Calculated properties

According to PET-OMat-S (machine-learned potential), hexagonal SrCuAs (strontium copper arsenide) (space group P6̄m2) has a bulk modulus K of 55 GPa.

At the PET-MAD-S 1.6 (machine-learned potential) level, monoclinic AsS₅Sc₆ (space group C2/m) shows a bulk modulus K of 97 GPa.

According to rVV10+SOC, trigonal BaBeHP (space group P3m1) has a bulk modulus K of 59 GPa.

According to SevenNet-l3i5 (machine-learned potential), Zr4TaNbSi4 (space group P4/m) has a bulk modulus K of 150 GPa.

At the PET-OMAD-S (machine-learned potential) level, orthorhombic Pt-Au-Ag compound PtAu₄Ag (space group Cmc2₁) shows a bulk modulus K of 169 GPa.

According to r2SCAN+D3(BJ), triclinic PtSe₄Te (space group P1̄) has a bulk modulus K of 36 GPa.

According to HSE06, tetragonal MgY₂MnB (magnesium yttrium manganese boride) (space group P4/mmm) has a bulk modulus K of 62 GPa.

At the PBEsol level, monoclinic Cu₂Se₃Te (space group Cc) shows a bulk modulus K of 43 GPa.